{"formula": "Si3Al", "sg": "I4/mmm", "case": "at 8 GPa", "xc": "PBEsol", "electronic DOS in a window of about ±0.2 eV centered on the Fermi energy [states/eV per atom]": 0.404, "Fermi velocity averaged over the Fermi surface [10⁵ m/s]": 13.59}
{"formula": "ZrTa7C8", "sg": "I4/mmm", "xc": "WC", "remark": "doubtful", "electronic DOS in a window of about ±0.4 eV centered on the Fermi energy [states/eV per atom]": 0.291}
{"formula": "O2Ti-II", "case": "+0.8% strain applied along the [001] axis", "xc": "Buckingham (force field)", "strain energy Es [meV atom⁻¹]": 0.540, "uniaxial stress σ (positive in tension) [GPa]": 2.176}
{"formula": "HfMo2N3", "sg": "P-3m1", "xc": "SCAN", "remark": "doubtful: it includes the strain energy of another functional's geometry", "ΔE relative to the P-6m2 configuration [meV atom⁻¹]": -14.18}
{"formula": "GaAlAs2", "sg": "Pmc21", "xc": "rSCAN", "remark": "doubtful: the cell isn't fully relaxed", "calculated band-gap energy [eV]": 1.4}
{"formula": "wurtzite AlP", "xc": "LDA", "calculated Eg (direct) [eV]": 2.202, "measured": "AlP (F-43m): smallest direct gap = 3.6 eV (298 K)"}
{"formula": "1T-PtTe2", "xc": "PBEsol", "unit-cell parameter a [Å]": 4.042, "lattice constant c [Å]": 5.143, "density [g/cm^3]": 10.27, "mean nearest-neighbor separation [Å]": 2.695, "measured": "a = 4.026, c = 5.221 Å (Cd(OH)2 type, 293 K, X-ray powder diffraction), density = 9.8 g/cm³ (CdI2 type, single crystal, slightly Pt-deficient, trace S, hydrostatic weighing)"}
{"formula": "Cd2Te3Zn", "sg": "P3m1", "case": "under biaxial strain of -3.6% in the (0001) plane, other dimensions fixed", "xc": "PBE", "strain energy Es [meV atom⁻¹]": 27.00, "average in-plane stress (σxx + σyy)/2 (tensile > 0) [GPa]": -3.635}